Computed values

Formula & Symmetry & Theory & Result \\
\hline
NaRh3B2 & P6/mmm, no. 191 & r2SCAN & calculated density 7.68 g/cm³; E_compound − E_competing phases -44 meV/atom; crystal binding energy relative to isolated atoms 5.35 eV/atom; electronic density of states at the Fermi level N(EF) 0.27 per eV per atom \\
sodium trichloride & Pnma, no. 62 & r2SCAN & calculated density 2.25 g/cm³; E_compound − E_competing phases 72 meV/atom; crystal binding energy relative to isolated atoms 2.27 eV/atom \\
RbMnCl4 & R-3 & r2SCAN+U & calculated density 2.77 g/cm³; E_compound − E_competing phases 32 meV/atom \\
LiLu2NS2 & P-3m1, no. 164 & r2SCAN & calculated density 7.17 g/cm³; crystal binding energy relative to isolated atoms 5.47 eV/atom \\